{"formula": "Mn₂Pt₆Ni", "sg": "Fmmm", "xc": "MACE-MPA-0 (machine-learned potential)", "remark": "not the ground state", "formation energy [eV per atom]": -0.29}
{"formula": "Zr₁₀Ga₆C", "sg": "P-31m", "case": "V_Zr⁰ (site 2 of 3), periodic cell with 34 atoms", "xc": "PBEsol", "density of states within about 0.4 eV of the Fermi level [states/eV per atom]": 0.885}
{"formula": "V₃S₄ (trivanadium tetrasulfide)", "sg": "P6₃/m", "xc": "LDA", "density of states within about 0.4 eV of the Fermi level [states/eV per atom]": 0.598}
{"formula": "Cr₂AlC (chromium aluminum carbide)", "sg": "R-3m", "case": "(11-20)-oriented surface, slab thickness = 4.2 Å", "xc": "LDA", "work function [eV]": 4.12}